DFT results

[BLYP] Cs₂SiF₆ in Fm-3m, #225, +2% biaxial strain in the (111) plane: calculated energy gap = 7.0 eV
[DFT-PBEsol] Au₃Ag₂Zn in Cmmm, #65, -1% uniaxial strain along [100]: V/N = 16 A^3/atom
[DFT-HSE06] Pd₂Bi in Cmc2₁, #36: calculated energy gap = 0.0 eV [experiment: Pd2Bi (phase not stated): band gap = 0 eV (a metal, no gap)]
[MGGAC] TiNi4Au in F-43m, at 10 GPa: near-Fermi-level density of states (DOS, window half-width ≈ 0.2 eV) = 0.576 states/eV per atom
[MACE-MPA-0 (machine-learned potential)] TaCo₅Zn₄ in P4/mmm, #123: V/N = 13 A^3/atom
[DFT-PBEsol] PdIr₆Sn₄ in P3m1, #156: ρ = 15.42 g/cm³, mean nearest-neighbour distance = 2.624 Å, length of lattice vector a = 4.422 Å, c lattice constant = 11.04 Å, first-shell ⟨d⟩ at the Ir site = 2.855 Å
[DFT-PBEsol] TiTaO₄ in I-4m2, #119: ΔHf = -2.9 eV atom⁻¹
[PET-MAD-S 1.6 (machine-learned potential)] Sc₂SSe₂ in C2/m, #12 (remark: without LO-TO splitting): ω_max(Γ) = 324 1/cm
[PBEsol0] Ba2MgWO6 in I4/mmm: calculated energy gap = 4.9 eV
[DFT-r2SCAN] TaTiW₂ in Fm-3m, #225: length of lattice vector a = 6.404 Å, ρ = 15.09 g/cm³, mean nearest-neighbour distance = 2.773 Å
[DFT-HSE06] BiInO₃ in Pna2₁, #33, +1.6% uniaxial strain along [010]: calculated minimum direct band gap = 4.257 eV
[DFT (LDA)] Ti₄ZrS₁₀ in P-3m1, #164: near-Fermi-level density of states (DOS, window half-width ≈ 0.4 eV) = 0.261 states/eV per atom